Formula	System	Functional	Remark	Activation barrier for ferroelectric switching [meV per formula unit]
wurtzite Al0.83Sc0.17N doped with 16.7% Lu on the cation sites	stress-free, one quasi-random Al32Sc8Lu8N48 cell, lowest unconstrained path found for polarization reversal in 48 formula units	LDA	not checked against measurements	60.3
polar orthorhombic (Pca21) HfO2 with Te on 12.5% of the cation sites	stress-free, one quasi-random Hf28Te4O64 cell, uniform polarization reversal with oxygen crossing the cation planes, through Pbcm	HSE06 on r2SCAN+rVV10 geometries	not checked against measurements	198.5
wurtzite Al0.75Sc0.25N doped with 16.7% Gd on the cation sites	stress-free, one quasi-random Al28Sc12Gd8N48 cell, uniform polarization reversal through the layered hexagonal structure	HSE06 on r2SCAN+rVV10 geometries	not checked against measurements	139.2
polar orthorhombic (Pca21) Hf0.5Zr0.5O2 with Ti on 6.25% of the cation sites	(111) film at -3% biaxial strain, one quasi-random Hf15Zr15Ti2O64 cell, uniform polarization reversal through the tetragonal structure	HSE06 on r2SCAN+rVV10 geometries	not checked against measurements	17.7